Simulation summary

- C₇H₁₃NO₂S₂ (space group No. 4): r2SCAN+rVV10 elastic tensor component C44 9.4 GPa, elastic tensor component C55 10.1 GPa, elastic tensor component C66 6.7 GPa, elastic tensor component C15 2.9 GPa, elastic tensor component C25 -5.3 GPa, elastic tensor component C35 3.4 GPa
- Sc₄CoNi₂Ir (space group No. 166): r²SCAN elastic tensor component C11 209 GPa, elastic tensor component C12 78.7 GPa, elastic tensor component C13 75.2 GPa, elastic tensor component C33 209 GPa, elastic tensor component C44 62.8 GPa, elastic tensor component C14 -3.1 GPa
- C₉H₁₄Br₅Cu₂N (space group No. 2): r2SCAN+rVV10 elastic tensor component C24 -1.2 GPa, elastic tensor component C25 -1.0 GPa, elastic tensor component C26 -0.8 GPa, elastic tensor component C34 -2.4 GPa, elastic tensor component C35 -0.1 GPa, elastic tensor component C36 -0.7 GPa
- HfZr₂Pt₄Sb₄ (space group No. 121): r²SCAN elastic tensor component C11 183 GPa, elastic tensor component C12 96.8 GPa, elastic tensor component C13 95.5 GPa, elastic tensor component C33 182 GPa, elastic tensor component C44 58.2 GPa, elastic tensor component C66 66.4 GPa